DFT results

formula, case, functional, remark, relative stability of the Cu interstitial/interstitialcy (energy above the lowest-energy Cu state there) [eV]
Cu diffusion along the coincidence interface of Ru(0001) with Ti(0001), "16:13 lattice match, 13.9° rotation, strains of 2.2% and 2.2% in Ti", DFT-r2SCAN, "this method missed its lab check; an idealized interface; metastable, as the host can rebuild around the defect", 0.28